Calculated properties

## pseudomorphic palladium on platinum (110)
r²SCAN+rVV10 results
remark: this method missed its lab check on wetting; the slab's magnetism may be an artefact; this method wrongly makes the bulk metal magnetic
film growth energy per atom for ML 1 with unstrained bulk metal as the reference (negative sign = wetting): -0.29 eV
γ(1 ML/substrate) − γ(bare substrate), with μ_metal = E_bulk: -0.42 J/m2

## single Mn atom on free-standing monolayer 1H-WS₂ with a V_WS3 vacancy complex (one W and three neighbouring S, cut from the upper face), landing site for approach from below
r²SCAN+rVV10 results
QB(Mn): 0.84 e
Hirshfeld-partitioned spin magnetization on Mn: 3.16 Bohr magnetons
N↑ − N↓: 1 Bohr magnetons
closest Mn–S distance: 2.27 angstrom
closest Mn–W distance: 3.05 angstrom

## GaAl₇N₈ (Cm), Cl(N) center, at the 4b lattice site of an ordered alloy, surrounded by 3 aluminum and 1 gallium atoms averaging 1.90 Å from the site
HSE results
ZPL (h⁺ capture at q = +1): 4.31 eV
lattice relaxation energy for hole capture by the +1 charge state: 1.20 eV
avg. phonon energy (h⁺ capture at q = +1): 73 meV
Huang–Rhys factor (lower bound) for hole capture in the +1 charge state: 16.5
classical nonradiative hole-trapping barrier (defect charge +1 before capture): 2.02 eV
vertical emission energy for radiative hole capture by the +1 state: 3.11 eV

## adatom of titanium on the FeB-type TiSi(110) surface terminated by both Si and Ti atoms, ideal, unreconstructed surface
RPBE results
remark: the same calculation in r2SCAN missed its lab check on pure metals' adatoms; uses lower magnetic states in which it wasn't relaxed; another, rearranged cut of this plane is lower; this ideal face wouldn't be stable in equilibrium
activation energy for migration along [001]: 1.35 eV
E_f + Em, diffusion ∥ [001], stoichiometric, 300 °C: 2.26 eV

## NbAs (I4₁md), unsupported (001) film with a thickness of 0.59 nm, made, thickness: 4 atomic layers, termination: asymmetric (Nb on top), adsorbate: F (ordered, top side only), coverage: 8.3 atoms/nm²
PBEsol on rescaled r²SCAN geometries results
remark: not checked against measurements
adsorption energy per F atom relative to ½ F₂ (negative = bound, no ZPE): -4.60 eV

## dissociation step *Ru(PF₂)(PF₃) → *Ru(PF₂) + *PF₃ on the (0001) facet of Ru
r²SCAN+rVV10//rev-vdW-DF2 results
remark: the same calculation in rev-vdW-DF2 missed its lab check
activation energy (Ea) relative to the adsorbed reactant state: 0.44 eV

## O on C's site in a stack of monoclinic HfO2(001) between TaC(001) electrodes, 4.4 Å inside the electrode from interface 1, at a site bonded to 6 Ta, 7.5×10¹³ per cm²
GGA-PBEsol results
remark: one site in one model; only its sign was checked against measurements
electron injection barrier shift (positive = EWF increase): 0.00 eV

## C substituting for O together with added H near the amorphous SiO₂/amorphous InGaZnO₄ interface (structural model 2), 1.7 Å deep in a-SiO₂, measured from interface 1
HSE results
remark: one site in one model; one charge is only metastable; this method missed its lab check
Et − Ev (+1/0), a-InGaZnO₄: 2.91 eV
Et − Ev (0/-1), a-InGaZnO₄: 3.72 eV

## a C vacancy near the interface of SiO2 on the polar faces of 4H-SiC, 3.8 Å into the 4H-SiC from interface 1, the Si face, (0001), of 4H-SiC against SiO2, at a site bonded to 4 Si
HSE results
remark: one site in one model; this method missed its lab check
position of the +2/+1 charge transition level relative to the valence-band maximum of 4H-SiC: 1.39 eV
+2/+1 transition level below the CBM of 4H-SiC: 1.74 eV
Et − Ev (+2/+1), a-SiO₂: 3.51 eV
trap level (+2/+1) below EC of a-SiO₂: 3.96 eV
position of the +1/0 charge transition level relative to the valence-band maximum of 4H-SiC: 1.59 eV
+1/0 transition level below the CBM of 4H-SiC: 1.54 eV

## defect-pyrochlore polymorph of CdSnO₃, relaxed to zero stress
r²SCAN+rVV10 results
remark: not checked against measurements; the defect-pyrochlore cell's phonons weren't tested
total energy referenced to the perovskite polymorph: 1242.5 meV per formula unit

## the gas-phase reaction Nb(NEtMe)5 + NH3 → Nb(NH2)(NEtMe)4 + HNEtMe
PBE0-D3(BJ) results
imaginary frequency of the transition state (absolute value): 1249 1/cm
length of the N-H bond being cleaved at the first-order saddle point: 1.242 angstrom
length of the Nb-N bond being cleaved at the first-order saddle point: 2.345 angstrom
interatomic distance between nitrogen and hydrogen in the transition state, for the bond that forms: 1.344 angstrom
interatomic distance between niobium and nitrogen in the transition state, for the bond that forms: 2.279 angstrom

## Al on Zn's site with added H near the interface of amorphous HfO2 on amorphous InGaZn4O7, 0.1 Å into the amorphous InGaZn4O7 from interface 1
r²SCAN results
remark: one site in one model; shallow levels aren't counted
q for E_VBM ≤ EF ≤ E_CBM in a-InGaZn₄O₇: 2 e

## amorphous In-Ga-Zn oxide (In:Ga:Zn = 5:1:6), O atom (bonded to 4 In; to 3 In and 1 Ga without the defect; 3.74 Å from the defect) at an O vacancy holding one H (charge -1; as H on metal; the missing O was bonded to 1 In, 1 Ga and 2 Zn; nearest metals Zn at 2.0 Å, In at 2.1 Å, Zn at 2.3 Å, Ga at 2.4 Å and Zn at 2.9 Å)
r²SCAN results
remark: not checked against measurements; a learned potential made the glass; it may ionize in a larger cell; metals trap two of the electrons, and in HSE06 such forms are almost never as stable as charge +1; without the cell's charged background, about 0.2 eV higher per unit of positive charge; with the core hole its sign may differ
initial-state O 1s binding energy relative to the average for oxygen in the defect-free film: -0.43 eV
O 1s binding energy shift without final-state effects, relative to the same atom in the absence of the defect: -0.52 eV

## vacant O site near the boundary between non-crystalline ZrO₂ and non-crystalline Al₂O₃, at a depth of 4.2 Å in amorphous ZrO₂ from interface 1, 3-fold coordinated by Zr
TASK results
remark: one site in one model; the glass itself may hold the carrier; the same calculation in HSE06 missed its lab check
Et − Ev (+1/0), a-ZrO₂: 3.96 eV
Et − Ev (0/-1), a-ZrO₂: 4.23 eV
Et − Ev (-1/-2), a-ZrO₂: 4.33 eV

## w-GaN with Zn at 18.8% of the metal sites and charge-balancing vacancies at 6.25% of the N sites, zero stress, one Ga₃₉Zn₉N₄₅ special quasirandom structure (SQS), single-domain
r²SCAN results
remark: not checked against measurements
piezoelectric stress coefficient e33: 0.79 C/m2
piezoelectric stress coefficient e31: -0.43 C/m2
piezoelectric stress coefficient e15: -0.27 C/m2
effective piezoelectric stress coefficient e31,f of a clamped film: -0.65 C/m2

## amorphous InGaZnO_x (In/Ga/Zn molar ratio 2/1/1), In atom (bonded to 6 O; 3.91 Å from the defect) at interstitial H (charge -1; as a hydroxyl; nearest metals Ga at 2.4 Å, Ga at 2.7 Å, In at 2.7 Å, Ga at 2.8 Å and Ga at 3.1 Å)
HSE06 on r²SCAN geometries results
remark: such values missed their lab check, which had only other elements; a learned potential made the glass; the structure isn't a minimum in HSE06; it may ionize in a larger cell; metals trap two of the electrons, and in HSE06 such forms are almost never as stable as charge +1
C_Q(¹¹⁵In): -166 MHz

## amorphous InGaZnO4 (cooled at 3 K/ps), random atom, defect-free
LAK ΔSCF on r²SCAN geometries results
remark: not checked against measurements; a learned potential made the glass
average O 1s chemical shift for oxygen bonded to 1 In, 1 Ga and 2 Zn (4 sites, relative to the mean oxygen binding energy in the defect-free film): 0.30 eV
mean shift in Zn 2p core-electron binding energy (ΔCEBE) across 14 sites, measured from the zinc average in the defect-free film: 0.02 eV
minimum ΔEB(Zn 2p) over 14 sites, referenced to the mean for Zn in the defect-free film: -0.61 eV
highest Zn 2p core-level shift among 14 sites, relative to the mean Zn 2p binding energy of the defect-free film: 0.39 eV
Zn 2p binding energy shift scatter (1σ, 14 sites): 0.31 eV
site-averaged Zn 2p CLS in 4-fold oxygen coordination (10 sites, site BE minus mean Zn BE in the defect-free film): 0.09 eV

## Al(CH₃)F adsorbed on an aluminum-terminated γ-TiAl(110) slab
r²SCAN+rVV10//rev-vdW-DF2 results
remark: the same calculation in rev-vdW-DF2 missed its lab check; the slab's lower magnetic state isn't used
formation energy (reference phases: Al(s), CH₄(g), HF(g), H₂(g)): -2.19 eV

## a-Si₃N₄ with 4.3 NH₂/nm² and 4.3 NH/nm², reaction [C3H4F3S]* + MoO2Cl2 → Cl* + [C3H4F3S]MoO2Cl at a full inhibitor layer of CF3C2H4SH (bound by CF3C2H4SH + NH2* → C3H4SF3* + NH3; 3.4 per nm²), 1.16 nm² supercell
r²SCAN+rVV10 results
remark: not checked against measurements; its edge-sharing tetrahedra may be unusually reactive; one patch of a glass that a learned potential made; the slab has a lower form
E(adsorbed products) − E(separated reactants): -0.71 eV
energy of the separated products relative to the separated reactants: 0.28 eV

## an extra Zn atom in organosilicate glass (SiCOH) with one methyl group to three Si, Fermi level at mid-gap
HSE06 on r²SCAN geometries results
remark: not checked against measurements; the glass is a bond-switching model; no lower charge was tried
charge state with the lowest formation energy: 0.00 e

## Ge(111) terminated with one Cl per outermost Ge atom, etch step (*Ge)3GeCl + HCl(g) → (*Ge)2GeCl2 + *GeH (HCl breaking the Ge-Ge back bond), 1.25 nm² surface cell
rev-vdW-DF2//r²SCAN+rVV10 results
remark: not checked against measurements
energy of adsorption before the reaction step (negative if bound): -0.13 eV
ΔE_rxn (separated reactants → product): 1.18 eV

## FeBr(CO)₃⁺ → Fe(CO)₃⁺ + Br (gas phase)
ωB97M-V//ωB97X-D3(BJ) results
remark: not checked against measurements; far from the other functionals
ΔE of dissociation at 0 K: 2.23 eV

## gas-phase reaction IrCp(C2H4)(CO) → IrCp(C2H4) + CO
ωB97M(2)//PBE0-D3(BJ) results
remark: not checked against measurements
BDE_298: 257.4 kJ/mol

## the gas-phase abstraction MoO2(acac)2 + H → MoO2(CH3C(O)CHC(CH2)O)(acac) + H2, acac: acetylacetonate
ωB97M-V//ωB97X-D3(BJ) results
remark: this method missed its lab check on transition metals' reaction enthalpies
reaction enthalpy ΔHr (298 K): -42.6 kJ/mol
reaction Gibbs free energy (T = 100 °C, p = 1 bar): -50.8 kJ/mol
reaction Gibbs free energy (T = 200 °C, p = 1 bar): -53.3 kJ/mol
reaction Gibbs free energy (T = 300 °C, p = 1 bar): -55.8 kJ/mol
reaction Gibbs free energy (T = 400 °C, p = 1 bar): -58.4 kJ/mol

## Mo(N(CH3)2)4 adsorbed on Mo(110) precovered with 4.6 H per nm², surface cell area 1.75 nm²
rev-vdW-DF2 results
remark: this method missed its lab check on clean surfaces; an adsorbed state may be short-lived
E_ads − E_ads(clean surface), positive if weaker: 0.20 eV

## Si0.5Ge0.5(100)-(2×1), with one H on each dimer atom, recoil ejection of GeH from the surface, kick along the outward normal to the group GeH as a whole, which has 1 Ge-Ge and 2 Ge-Si bonds to the surface and whose Ge lies 1.46 Å below the highest atom, 1.22 nm² cell at 0 K, one trajectory after a recoil of 9.53 eV
r²SCAN molecular dynamics results
restoring force on the GeH group at t = 112.58 fs: 0.70 eV/Å
restoring force on the GeH group at t = 140.42 fs: 0.83 eV/Å
restoring force on the GeH group at t = 174.02 fs: 0.64 eV/Å

## w-AlN, As(N) center, charge +2, spin 1, about Cs symmetry, nucleus: N with 4 Al at 1.86 to 1.92 Å, 3.01 Å from the atom with the most spin, mean of 2 alike
r²SCAN on HSE06 geometries results
¹⁴N nuclear quadrupole coupling constant: -0.42 MHz
atomic spin population (Voronoi partitioning): 0.113 electrons

## amorphous indium-zinc oxide (1:3 In:Zn), Zn atom (bonded to 4 O at 1.93 to 2.04 Å), non-defective cell, melt-quench realization 1
r²SCAN results
remark: such values missed their lab check; a learned potential made the glass
⁶⁷Zn quadrupole coupling C_Q (eQV_zz/h): 23.1 MHz
quadrupole asymmetry parameter η: 0.65

## gas-phase dissociative ionization e⁻ + SiF3(NHtBu) → SiF3 + NHtBu⁺ (rearranged) + 2 e⁻
B2GP-PLYP-D3(BJ)//ωB97X-D3(BJ) results
remark: not checked against measurements
thermochemical threshold at 0 K: 9.77 eV

## O3≡Si• dangling bond near the SiO₂/Si₀.₅Ge₀.₅(001) interface, with the Si₀.₅Ge₀.₅ pseudomorphically strained to Si, 3.6 Å into the amorphous SiO2 from interface 2, total charge 0, reaction: Si• + H2O → Si-OH + H
r²SCAN results
remark: one path at one site in one model; an end point may not be fully relaxed; not checked against measurements
ETS relative to neutral DB + H₂O(g): 0.12 eV
final-state energy relative to the isolated neutral dangling bond and gas-phase H₂O: -0.66 eV

## cubic Y₂O₃ (Ia-3), Ni(Y) center, ground-state structure at each charge state q
r²SCAN results
remark: the supercell may bias an open shell's anisotropy; not checked against measurements
lowest (most negative or least positive) strain derivative of the formation energy among defect orientations, (001) biaxial tension, q = 0: 84 meV/%
maximum dE_f/dε over defect orientations for biaxial tensile strain in the (001) plane, charge state 0: 151 meV/%
lowest slope of formation energy vs. tensile strain among defect orientations, uniaxial stress along [110], charge 0: 15 meV/%
dE_f/dε for uniaxial stress ∥ [110] (ε > 0 in tension, q = 0, max. over orientations): 106 meV/%

## BAs (F-43m), positive Frank partial dislocation, Burgers vector 1/3⟨111⟩, line along ⟨110⟩, fault plane (111), core structure: 5/7 ring, with every atom fourfold, dipole array with cores 17 Å apart
HSE06 on r²SCAN geometries results
remark: the same calculation in r2SCAN missed its lab check; the cell has little or no gap, so it may not be converged; an electronic state is unsure
relative core energy ΔE_core (vs the r2SCAN ground-state core, mean of As and B cores): 0.046 eV/Å